When In3GaTe2Se2 in No. 5 is calculated with PET-MAD-S 1.6 (machine-learned potential) (remark: without LO-TO splitting), the top optical phonon is 237 cm-1.
We ran r2SCAN on CoPtSi2 (100) in No. 31 (8.6-Å-thick slab) (remark: doubtful: it includes the strain energy of another functional's geometry) and found that its surface energy is 2.14 J/m2.
We ran LAK on Au replacing Li (AuLi) in LiMg2Pt in No. 166 (+2% (111) epitaxial strain, dopant fraction 1/8) and found that its density of states within about 0.4 eV of the Fermi level is 0.323 states/eV per atom.
When Ti2CN (110) in No. 123 (6.4-Å-thick slab) is calculated with PBEsol, the work function is 3.57 eV.